Calculated properties

We ran rev-vdW-DF2 on HfZrH4S4 (C2/m) (remark: doubtful: the cell and its end members may not have kept one structure) and found that its energy of mixing ΔE$_{mix}$ (reference states: HfH$_2$S$_2$ and ZrH$_2$S$_2$, both in space group C2/m) is 0.393 meV per atom.